First-principles data

Compound, Symmetry, Method, Electron effective mass [mₑ]
Mg2Hg3ZnS6, P3m1, PBEsol, 0.09